First-principles data

compound	symmetry	system	theory	remark	highest zone-center phonon [cm⁻¹]
InB3P3Sb	P3m1	-	r²SCAN	without LO-TO splitting	717
SrCaGe2Se4	P2/m	+2.4% biaxial strain in the (001) plane	GGA-PBEsol	without LO-TO splitting	198
Cd2Zn2SeTe3	P-4m2	-	r²SCAN	without LO-TO splitting	193
Zr2Ta2CoIrSi4	C222	-	r²SCAN	without LO-TO splitting	522